Calculated properties

SnNi$_{2}$Zr$_{2}$Sb (P$\bar{4}$m2) | r²SCAN | magnetic moment per atom 0.00 μB/atom
InScRb$_{2}$O$_{4}$ (P$\bar{3}$m1) | r²SCAN | magnetic moment per atom 0.00 μB/atom
Sn$_{2}$Cu$_{8}$S$_{9}$ (P1) | r²SCAN | magnetic moment per atom 0.00 μB/atom
Cu$_{2}$Ir$_{3}$Ac (P6/mmm) | GGA-PBE | magnetic moment per atom 0.00 μB/atom